Computed values

r2SCAN meta-GGA gives LaAuGe₂ in R-3m (remark: doubtful) a Drude plasma energy (mean over directions) of 3.128 eV, a Drude plasma energy (in the basal plane) of 3.296 eV and a Drude plasma energy (along c) of 2.762 eV.
N12 predicts that Ga4Al2N4SbP in Cm has a volume of 14.1 Å³ per atom.
r2SCAN meta-GGA gives LaCuSn in P6₃mc (in the LaAuSn lattice) a lowest optical phonon at the zone centre (negative if imaginary) of 55.33 cm⁻¹.
TM gives vacancy-ordered double perovskite Rb₂WCl₆ a density of states within about 0.2 eV of the Fermi level of 1.183 states/eV per atom.
PET-OMat-S (machine-learned potential) predicts that TiCuAg in I4mm has a formation energy of 0.00 eV per atom.
PET-MAD-S 1.6 (machine-learned potential) gives Ta₃Rh₅ in Amm2 (remark: without LO-TO splitting) a highest zone-center phonon frequency of 221 cm⁻¹.
rVV10 predicts that TlCdFBr₂ in P2₁/m ((001) plane strained biaxially by -1%) has an energy relative to the unstrained cell of 0.729 meV/atom and a mean in-plane stress, positive in tension of -0.418 GPa.
r²SCAN+rVV10 gives MgPb₂I₆ in C2/m a volume of 40.2 Å³ per atom.